Calculated properties

compound	space group	system	theory	remark	result
one added water molecule (whole or as two hydroxyls) in amorphous In-Zn oxide (In:Zn = 5:1)	-	at a site beside a void where it rests at charge 0 as two hydroxyls, with O bonded to In at 2.14 Å, In at 2.16 Å, and O bonded to In at 2.29 Å, In at 2.29 Å, In at 2.34 Å	HSE	a learned potential made the glass; not checked against measurements, and a related check on crystals missed; one site in one model; includes a lasting rearrangement of the glass	energy as two hydroxyls less that as the whole molecule -1.20 eV
bare (010) surface of NiSi (space group Pnma, b < a and b < c)	-	Cl atom (bonded to Mo) of intact adsorbed MoOCl4, surface coverage 0.89 nm⁻²	r²SCAN ΔSCF on r²SCAN+rVV10 geometries	its lab check passed, but had no case like this; the thin slab distorts; the surface is metastable, as it has a lower form; at best metastable, as a reacted form is lower; a charge-transfer final state, so the main line may lie higher	core-level Cl 2p3/2 binding energy (from the Fermi level, calibrated to one measured line) 197.44 eV
α-TeO$_2$	-	Mg-on-Te substitution	r²SCAN	-	distance from the Mg atom to its nearest neighbour, O (charge 0) 1.99 Å; displacement of the Mg atom from the lattice site (charge 0) 0.30 Å; distance from the Mg atom to its nearest neighbour, O (charge -2) 1.93 Å; displacement of the Mg atom from the lattice site (charge -2) 0.26 Å
a-InGaZnO$_4$ model prepared by cooling at 3 K/ps	-	O atom (bonded to 2 In, 1 Ga and 1 Zn; 3.30 Å from the defect) at an O vacancy (charge 0; the missing O was bonded to 1 In, 1 Ga and 1 Zn; nearest metals In at 1.7 Å, Zn at 2.0 Å, Ga at 2.1 Å, Zn at 2.8 Å and Ga at 3.1 Å)	HSE06 on r²SCAN geometries	such values missed their lab check; a learned potential made the glass; it may ionize in a larger cell	quadrupole coupling C_Q of ¹⁷O -3.34 MHz
Cu (111), bare	-	reaction HfCp(NMe2)3 → C11H22HfN3* + H* (by C-H scission; HfCp(NMe2)3 = (cyclopentadienyl)tris(dimethylamido)hafnium) at a full inhibitor layer of ethanol (bound by EtOH → C2H5O* + ½ H2; 4.7 per nm²), lateral cell area 1.48 nm², under 10 Pa of gas	transition-state theory on rev-vdW-DF2//r²SCAN+rVV10	not checked against measurements; a product has no bond to the surface, and might desorb; the inhibitors move aside, over an unknown barrier; with estimated vibrations	log10 of the reverse rate constant in s⁻¹ (250 °C) 11.3
a single Cu adatom on W(110) with Sn in a quarter of its top layer	-	-	RPBE	the same calculation in r2SCAN+rVV10 missed its lab check on metal adatoms; the added element's arrangement is assumed	adsorption energy from the free atom (negative if bound) -2.763 eV
Pd$_5$MgP	P4/mmm	single-crystalline, (001) top surface, I ∥ [100], specularity parameter p = 0 at all surfaces	r²SCAN + a Boltzmann size-effect model	not checked against measurements; its bulk resistivity comes from a calculation that missed its lab check	square-wire resistivity at 295 K (5 nm wide) 44.5 μΩ cm; square-wire resistivity at 295 K (10 nm wide) 28.7 μΩ cm; square-wire resistivity at 295 K (20 nm wide) 20.5 μΩ cm
CpH adsorbed on Ir(111), with a quarter layer of O in fcc hollows (2×2)	-	adsorbed without dissociation, 0.98/nm²	r²SCAN+rVV10	not checked against measurements; a bond of the surface opens	adsorption energy (negative if bound) -1.96 eV
gas-phase dissociative electron attachment e⁻ + RhCp(CO)(PH3) → RhCp(CO)⁻ + PH3	-	-	r²SCAN-D4//ωB97X-D3(BJ)	not checked against measurements	thermochemical threshold energy at 0 K 0.49 eV
the gas-phase ligand exchange WCl6 + Zn(C2H5)2 → W(C2H5)Cl5 + Zn(C2H5)Cl	-	-	CCSD(T)//ωB97X-D3(BJ)	not checked against measurements	reaction enthalpy at 298 K -73.1 kJ/mol
C$_{96}$H$_{54}$ model of a-C:H at 36 at% H	-	one Xe atom, one simulation cell's bottleneck, ring of 24 C atoms, centered 1.79 Å from the closest atom of the pristine glass, closest contact Xe···H = 2.27 Å	r²SCAN on r²SCAN+rVV10 geometries	not checked against measurements; the glass is a bond-switching model	barrier to permeation (highest point of the easiest path through the glass, relative to the free gas) 3.76 eV; barrier to diffusion (highest point of the easiest path through the glass, relative to the lowest site) 3.55 eV
hydroxylated monoclinic ZrO2(001), with 7.5 bridging OH per nm²	-	reaction O-H* + Hf(NEtMe)4 → O-Hf(NEtMe)3* + HNEtMe (first ligand exchange), simulation cell of area 1.07 nm²	HSE06-D3(BJ)//r²SCAN+rVV10	-	calculated gap of the thin slab with its surface states (before the step) 5.52 eV; highest occupied level of the slab (before the step, relative to vacuum) -7.86 eV; lowest unoccupied level of the slab (before the step, relative to vacuum) -2.34 eV; calculated gap of the thin slab with its surface states (after the step, with any gaseous product gone) 3.90 eV; highest occupied level of the slab (after the step, with any gaseous product gone, relative to vacuum) -5.48 eV; lowest unoccupied level of the slab (after the step, with any gaseous product gone, relative to vacuum) -1.57 eV
dissociative electron attachment to gas-phase AsH$_2$Cl yielding AsH$_2$⁻ + Cl	-	-	B2GP-PLYP-D3(BJ)//ωB97X-D3(BJ)	not checked against measurements	thermochemical threshold energy at 0 K 1.94 eV
a 4-atom Mo cluster on Ru(0001)	-	unreacted with the surface	r²SCAN+rVV10	this method missed its lab check	energy of the heaped or upright form less the flat-lying form 1.09 eV
GeSi$_3$	P$\bar{4}$m2	S-on-Ge substitution, atomically ordered alloy, each species in equilibrium with its pure elemental phase	r²SCAN with HSE06 band edges	not checked against measurements	formation energy with Fermi level in mid gap 1.24 eV; most stable charge with Fermi level in mid gap 1 e
silanol-terminated alpha-quartz SiO$_2$ (0001) surface, 9.7 OH nm⁻², all geminal	-	etch step (*O)2SiF2 + HCl(g) → (*O)SiClF2 + *OH (HCl breaking the Si-O back bond), cell area 1.44 nm²	RPBE//r²SCAN+rVV10	not checked against measurements	adsorption energy before reaction (negative if bound) -0.17 eV; reaction energy (from the separated reactants to the product) 1.14 eV; reaction energy (from the separated reactants to the product, at the best site found) 0.70 eV
amorphous In-Ga-Zn oxide (In:Ga:Zn = 3:1:1)	-	O atom (bonded to 2 In and 2 Zn; to 2 In and 1 Zn without the defect; 2.55 Å from the defect) at an O vacancy holding one H (charge +1; as H on metal; the missing O was bonded to 1 In and 3 Zn; nearest metals Zn at 2.0 Å, Zn at 2.1 Å, Zn at 2.4 Å, In at 2.5 Å and In at 3.0 Å)	LAK on r²SCAN geometries	such values missed their lab check; a learned potential made the glass; the sign means little, as η is near 1	quadrupole coupling C_Q of ¹⁷O 3.81 MHz
gaseous Mo(PhEt)2⁺	-	doublet, cation of: bis(ethylbenzene)molybdenum	ωB97X-D3(BJ)	-	shortest Mo-C distance (center to ligand) 2.263 Å; longest Mo-C distance (center to ligand) 2.277 Å; PhEt-Mo-PhEt angle 179 degrees
Ti(N(CH3)2)2Cl2 adsorbed on Si-terminated C54-TiSi2(111) precovered with 17.6 Si per nm²	-	A = 1.36 nm²	rev-vdW-DF2	this method missed its lab check on clean surfaces; the surface itself rearranges; the layer rearranges into a lower form than its reference; the layer has a lower arrangement that the search missed; the search may have missed a lower arrangement of the layer	adsorption energy (negative if bound) -0.80 eV
Zr	P63/mmc	O migration by the interstitial mechanism, in the slowest direction, nearly isotropic	PBEsol + harmonic transition-state theory on rescaled r²SCAN geometries and vibrations	the same calculation in r2SCAN missed its lab check on diffusivities	log10 of the diffusivity in m²/s (100 °C) -33.1; log10 of the diffusivity in m²/s (400 °C) -21.1; log10 of the diffusivity in m²/s (800 °C) -15.5; activation energy of diffusion (Arrhenius slope at 400 °C) 1.99 eV; log10 of the diffusion prefactor D0 in m²/s (400 °C) -6.1
a-WO$_3$ with 4.1 OH/nm² (W native oxide model)	-	reaction BuSH → SBu* + H* (by S-H scission; BuSH = butanethiol), lateral cell area 1.46 nm², under 10 Pa of gas	transition-state theory on ωB97M-V//r²SCAN+rVV10	r2SCAN+rVV10 missed its lab check on sticking probabilities; one patch of a glass that a learned potential made; with estimated vibrations	log10 of the rate constant of the reaction from the adsorbed state in s⁻¹ (250 °C) -0.2
gas-phase ion-pair formation e⁻ + TaPhF4 → TaPhF3⁺ + F⁻ + e⁻	-	-	B2GP-PLYP-D3(BJ)//ωB97X-D3(BJ)	not checked against measurements	thermochemical threshold energy at 0 K 9.28 eV
asymmetric 22.6° grain boundary (13 -11 3)/(7 13 -9) (Σ13) in fluorite CoSi2	-	-	LAK + Landauer transport	the same calculation in r2SCAN missed its lab check on pure metals' clean boundaries	specific resistance 2.10 fΩ m²; mean electron reflection probability (incident from the (13 -11 3) grain) 62.4 %; mean electron reflection probability (incident from the (7 13 -9) grain) 63.1 %; Landauer conductance per area 0.2992 ×10¹⁵ S/m²
amorphous In-Zn mixed oxide with a molar In-to-Zn ratio of 2:1	-	Zn atom (bonded to 4 O; 3.74 Å from the defect) at an O vacancy (charge +2; the missing O was bonded to 3 In; nearest metals In at 2.1 Å, In at 2.6 Å, In at 3.4 Å, In at 3.5 Å and In at 3.5 Å)	r²SCAN	not checked against measurements; a learned potential made the glass; without the cell's charged background, about 0.2 eV higher per unit of positive charge; with the core hole its sign may differ	initial-state Zn 1s binding-energy shift (relative to its element's mean in the defect-free film) 0.00 eV; initial-state Zn 1s binding-energy shift (relative to the same atom without the defect) 0.07 eV
gaseous LaCl3(NH3)	-	name: amminetrichlorolanthanum	ωB97X-D3(BJ)	-	zero-point energy 1.109 eV; lowest harmonic wavenumber 37 cm-1; highest harmonic wavenumber 3604 cm-1
gas-phase dissociation SiCl2(SMe2) → SiCl(SMe2) + Cl	-	-	B2GP-PLYP-D3(BJ)//ωB97X-D3(BJ)	not checked against measurements	bond dissociation energy at 0 K 4.24 eV
adsorbed CH$_3$CH$_2$CH$_3$ on Al/Ni-terminated NiAl(110)	-	-	RPBE//rev-vdW-DF2	the same calculation in rev-vdW-DF2 missed its lab check	adsorption energy (negative if bound) 0.16 eV; formation energy (against CH4(g) and H2(g)) 1.76 eV
the gas-phase reaction CH3CH2OH + SiCl(OSiH3)3 → HCl + Si(OSiH3)3(OCH2CH3)	-	second reactant: a molecular model of a chloride; surface modeled: silica	ωB97X-D3(BJ)	-	H-O distance (reacting bond in the first reactant) 0.96 Å; H-O Mayer bond order (reacting bond in the first reactant) 0.98; Si-Cl distance (reacting bond in the second reactant) 2.06 Å; Si-Cl Mayer bond order (reacting bond in the second reactant) 1.12; Hirshfeld charge on the Si at the reaction site in the second reactant 0.57 e
clean (0001) facet of α-phase Al$_2$O$_3$	-	ordered monolayer of the thiol C6H6S (R-SH → RS* + H*, R = phenyl, H* on a surface anion), Γ = 3.41 molecules nm⁻², 2/cell	optB88-vdW on rev-vdW-DF2 geometries	this kind of calculation missed its lab check; such changes were mostly too negative	change in work function on coating (the step in the vacuum level, with no band bending) 0.00 eV
Ti(OMe)4 adsorbed on a free monolayer of MoS2	-	coverage 0.72 per nm², intact	ωB97M-V//r²SCAN+rVV10	not checked against measurements; counts from the monomer, though the vapour can be largely dimers	adsorption energy (negative if bound) -0.75 eV
N(CH$_3$)$_2$* + H$_2$O* → HN(CH$_3$)$_2$* + OH* on Mo(321)	-	-	harmonic transition-state theory on RPBE//rev-vdW-DF2	-	log10 of the forward rate constant in s⁻¹ (200 °C, per site at unit coverages) 5.8; log10 of the forward rate constant in s⁻¹ (300 °C, per site at unit coverages) 6.8; log10 of the forward rate constant in s⁻¹ (400 °C, per site at unit coverages) 7.6; log10 of the backward rate constant in s⁻¹ (300 °C, per site at unit coverages) 2.6
Si(110), with one H on each top Si atom	-	reaction Si-H* + SiMe3(NMe2) → Si-SiMe3* + HNMe2 (ligand exchange on a hydrogen-ended surface), 1.25 nm² cell	rev-vdW-DF2//r²SCAN+rVV10	not checked against measurements	activation barrier (from the adsorbed state) 1.56 eV; transition-state energy (relative to the separated reactants) 1.13 eV; reverse barrier (from the adsorbed products) 1.13 eV; overall barrier (largest rise from any state to a later one, desorption included) 1.56 eV